DFT results

Ca₂Pd₂Cd (Immm, orthorhombic) by linear response in PBEsol => electron-phonon coupling λ 0.18
Ti₄GaN₂H (P3m1, trigonal) by linear response in PBEsol => electron-phonon coupling λ 0.30
Li₂PdP (F4̄3m, cubic) by linear response in r²SCAN => electron-phonon coupling λ 0.89
PdAgPb₄ (I422, tetragonal) by linear response in PBEsol => electron-phonon coupling λ 0.65
Nb₂MoB₂ (P4/mbm, tetragonal) by linear response in PBEsol => electron-phonon coupling λ 0.23
LiAu₂Sn (Pmmn, orthorhombic) by linear response in r²SCAN => electron-phonon coupling λ 0.52
ZrAlSi (Cmcm, orthorhombic) by linear response in r²SCAN => electron-phonon coupling λ 0.44
Ta4RuP (P4/mcc) by linear response in PBEsol => electron-phonon coupling λ 1.57